First-principles data

1. YAG (Y3Al5O12), substitutional strontium impurity at the yttrium site (SrY): HSE (remark: this charge state isn't settled) closest strontium–oxygen distance, charge state +3 2.37 Å, Sr off-site displacement, q = +3 0.08 Å